Task: estimate the PET-OMat-S (machine-learned potential) result for a ruthenium atom occupying an iron lattice site (Ru(Fe)) in Ta3FeS6 [P6322, hexagonal] (1 out of 4).
Answer: ΔE_sub 0.1 eV

Q: What does rVV10 give for Cd substituting for Si (site 2 of 2) in α-Si3N4 [P31c] (1 in 12) (remark: doubtful: it includes the strain energy of another functional's geometry)?
A: The ΔE_sub is 8.0 eV.

Q: What does r2SCAN+D3(BJ) give for an arsenic atom occupying an antimony lattice site (As(Sb)) in Sb2STe2 [R-3m, rhombohedral] (1 out of 14)?
A: The ΔE_sub is 0.5 eV.

Task: estimate the optPBE-vdW result for a phosphorus atom occupying a sulfur lattice site (P(S)) (next to 1 Cu and 3 Ti) in Cu2CoTi3S8 [R-3m, rhombohedral] (1 out of 16) (remark: doubtful: it includes the strain energy of another functional's geometry).
Answer: ΔE_sub 1.6 eV

Q: What does r²SCAN give for a scandium atom occupying a titanium lattice site (Sc(Ti)) in Ti3Ir2Sn3 [P-62m, hexagonal] (1 out of 9)?
A: The ΔE_sub is -0.5 eV.

Task: estimate the PET-OMat-S (machine-learned potential) result for Sn substituting for In in SrMg5In2 [Immm] (1 in 6).
Answer: ΔE_sub -0.4 eV

Task: estimate the SevenNet-l3i5 (machine-learned potential) result for a cobalt atom occupying a nickel lattice site (Co(Ni)) in Ni2Si3 [P63/mmc, hexagonal] (1 out of 12).
Answer: ΔE_sub -0.2 eV

Task: estimate the PBEsol result for an antimony atom occupying a germanium lattice site (Sb(Ge)) in ZrNiGe half-Heusler (1 out of 8).
Answer: ΔE_sub 0.4 eV

Task: estimate the r2SCAN+SOC result for a vanadium atom occupying a molybdenum lattice site (next to 8 W) in TaW3Mo4 [Pmmm, orthorhombic] (1 out of 16) (remark: doubtful: it includes the strain energy of another functional's geometry).
Answer: ΔE_sub -0.2 eV

Q: What does HSE06 give for a nickel atom occupying a palladium lattice site (Ni(Pd)) in 1T-palladium diselenide (1 out of 9) (remark: doubtful: it includes the strain energy of another functional's geometry)?
A: The ΔE_sub is 0.1 eV.

Q: What does mBEEF give for a tin atom occupying an indium lattice site (Sn(In)) in Ti2Ir2Co2ZnIn [P-4m2, tetragonal] (1 out of 4) (remark: doubtful: it includes the strain energy of another functional's geometry)?
A: The ΔE_sub is -0.6 eV.

Q: What does HSE06 give for Na substituting for Zr (next to 8 In and 4 Zr) in Zr4AuIn3 [P4/mmm] (1 in 16)?
A: The ΔE_sub is 1.2 eV.

Task: estimate the MS2 result for a bismuth atom occupying an arsenic lattice site (Bi(As)) (site 2 of 3) in Ga8PAs5Sb2 [Pmm2, orthorhombic] (1 out of 10) (remark: doubtful: it includes the strain energy of another functional's geometry).
Answer: ΔE_sub 1.2 eV

Task: estimate the PBEsol result for a magnesium atom occupying a lithium lattice site (Mg(Li)) in CsLiHgSe2 [I-4m2, tetragonal] (1 out of 5).
Answer: ΔE_sub 0.7 eV

Q: What does r²SCAN give for Si substituting for As (site 1 of 3) in Ga5PAs3Sb [R3m] (1 in 12)?
A: The ΔE_sub is 1.1 eV.

Q: What does PBEsol give for Cd substituting for Pd in BaCa3Pd [Pm-3m] (1 in 8) (remark: doubtful)?
A: The ΔE_sub is 1.2 eV.

Q: What does PBEsol give for S substituting for Sb in U2SbN2 [P-3m1] (1 in 6)?
A: The ΔE_sub is -1.8 eV.

Task: estimate the r2SCAN-L result for an indium atom occupying a bismuth lattice site (In(Bi)) in tetragonal zircon BVO [I41/amd, tetragonal] (1 out of 8) (remark: doubtful: it includes the strain energy of another functional's geometry).
Answer: ΔE_sub -0.2 eV

Q: What does PBEsol give for a germanium atom occupying an indium lattice site (Ge(In)) in AgInHfS4 [Imma, orthorhombic] (1 out of 4)?
A: The ΔE_sub is 1.0 eV.

Task: estimate the LDA result for Ce substituting for Ti in ramsdellite TiO2 [Pnma] (1 in 8) (remark: doubtful: it includes the strain energy of another functional's geometry).
Answer: ΔE_sub 0.4 eV

Task: estimate the PBEsol result for a rhodium atom occupying a silicon lattice site (Rh(Si)) in cubic calcium metasilicate perovskite (1 out of 8).
Answer: ΔE_sub 7.8 eV

Q: What does HSE06 give for Au substituting for Ta in LaTaO4 [Cmc21] (1 in 4)?
A: The ΔE_sub is 12.6 eV.

Q: What does r2SCAN+SOC give for a mercury atom occupying a silver lattice site (Hg(Ag)) (next to 10 Ag and 2 Al) in Ag2Al [P2/m, monoclinic] (1 out of 16) (remark: doubtful: it includes the strain energy of another functional's geometry)?
A: The ΔE_sub is 0.3 eV.

Q: What does PBEsol give for an indium atom occupying a gallium lattice site (In(Ga)) in Pd5GaP [P4/mmm, tetragonal] (1 out of 4)?
A: The ΔE_sub is 0.1 eV.